Computed values

formula & space group & case & functional & result & lab value \\
\hline
PbPtS3 & Pnma & - & r2SCAN+rVV10 & density 8.00 g/cm^3; crystal binding energy relative to isolated atoms 4.20 eV/atom & - \\
NiZnCu$_{2}$O$_{5}$ & P1 & - & r2SCAN+U & density 5.61 g/cm^3; decomposition energy ΔE$_{d}$ (compound minus competing phases) 95 meV atom⁻¹ & - \\
Ta$_{3}$Sb$_{4}$ & C2/m & - & r2SCAN+rVV10 & density 11.32 g/cm^3; decomposition energy ΔE$_{d}$ (compound minus competing phases) 95 meV atom⁻¹; crystal binding energy relative to isolated atoms 5.29 eV/atom; DOS at the Fermi level 0.28 per eV per atom & - \\
Co7NiPt2 & P4/mmm & - & r²SCAN & density 12.00 g/cm^3; decomposition energy ΔE$_{d}$ (compound minus competing phases) 92 meV atom⁻¹; crystal binding energy relative to isolated atoms 4.92 eV/atom; DOS at the Fermi level 0.88 per eV per atom & - \\
CoTh$_{2}$C$_{2}$ & I4/mmm & - & r²SCAN & density 10.31 g/cm^3; decomposition energy ΔE$_{d}$ (compound minus competing phases) -33 meV atom⁻¹; crystal binding energy relative to isolated atoms 6.74 eV/atom; DOS at the Fermi level 0.38 per eV per atom & - \\
NbZrTe$_{5}$ & P2$_{1}$/m & non-spin-polarized & r2SCAN+rVV10 & density 6.79 g/cm^3; crystal binding energy relative to isolated atoms 4.29 eV/atom; DOS at the Fermi level 0.403 per eV per atom & - \\
Ag2HfVO5 & Pna21 & - & r2SCAN+U & density 6.38 g/cm^3; decomposition energy ΔE$_{d}$ (compound minus competing phases) 111 meV atom⁻¹ & - \\
GaAg$_{3}$SiO$_{5}$ & Pna2$_{1}$ & - & r²SCAN & density 6.15 g/cm^3; decomposition energy ΔE$_{d}$ (compound minus competing phases) 67 meV atom⁻¹; crystal binding energy relative to isolated atoms 4.49 eV/atom & - \\
SnAlMn$_{4}$Ge & P1 & - & r²SCAN & density 6.37 g/cm^3; decomposition energy ΔE$_{d}$ (compound minus competing phases) 80 meV atom⁻¹; crystal binding energy relative to isolated atoms 3.48 eV/atom; DOS at the Fermi level 0.50 per eV per atom & - \\
strontium sulfate & I4$_{1}$/a & - & r²SCAN & density 3.98 g/cm^3; crystal binding energy relative to isolated atoms 5.07 eV/atom & SrSO4 (celestite, Pnma): density = 3.971 g/cm³ (calculated from X-ray cell) \\
WGaLaO$_{6}$ & P2/c & - & r²SCAN & density 6.56 g/cm^3; decomposition energy ΔE$_{d}$ (compound minus competing phases) 97 meV atom⁻¹; crystal binding energy relative to isolated atoms 6.21 eV/atom & - \\
BiTlKF$_{6}$ & Cmmm & - & r²SCAN & density 6.39 g/cm^3; decomposition energy ΔE$_{d}$ (compound minus competing phases) 35 meV atom⁻¹; crystal binding energy relative to isolated atoms 3.67 eV/atom & - \\